Simulation summary

Na8BeAl4Si7O24Cl2 [P-4], (211) surface | DFT-r2SCAN (remark: perhaps lowered by a distortion) | γ_surf: 1.1 J/m²